BaRh2Ge2 [I4/mmm]
functional: r2SCAN+rVV10
volume: 21.0 Å³ per atom

tetragonal Pb<sub>6</sub>BaNa [#123]
functional: r2SCAN+rVV10
net magnetic moment: 0.00 μB per atom

Sr2MnWO6 [P21/c]
functional: r2SCAN+U+rVV10
net magnetic moment: 0.00 μB per atom

monoclinic NbFe<sub>4</sub>O<sub>8</sub> [#9]
functional: r2SCAN+U
density: 4.99 g/cm³
energy above competing phases: 44 meV/atom

cubic HfMg<sub>4</sub>Cu<sub>3</sub>O<sub>12</sub> [#204]
functional: GGA-PBEsol
volume: 9.9 Å³ per atom

cubic AgMgAs [#216]
functional: HSE
formation energy: -0.41 eV per atom

trigonal BeLiRbF<sub>4</sub> [#159]
functional: DD-r2SCANH with spin-orbit coupling
excess of the least direct gap over the band gap by DD-r2SCANH: 0.00 eV

orthorhombic VLiPO<sub>4</sub> [#63]
functional: r2SCAN+U
volume: 10.1 Å³ per atom